Simulation summary

Li6AsPS2Se6 [Cm, monoclinic]
functional: PBEsol+D3(BJ)
remark: doubtful: it includes the strain energy of another functional's geometry
ΔH_mix relative to Li3PSSe3 (Cm) and Li3AsSSe3 (Cm): 0.429 meV/atom